Calculated properties

CH3CH2CH3 adsorbed on Al-terminated D023-ZrAl3(110) | rev-vdW-DF2 | carbon–carbon bond length in the adsorbate 1.53 angstrom